First-principles data

Crystal & Symmetry & Functional & Remark & Formation energy referenced to the P$\bar{3}$m1 phases of ZrMo$_2$O$_8$ and ZrW$_2$O$_8$ [meV per atom] \\
\hline
Mo1 O8 W1 Zr1 & P3m1 & r2SCAN+D3(BJ) & doubtful: the cell and its end members may not have kept one structure & 0.239 \\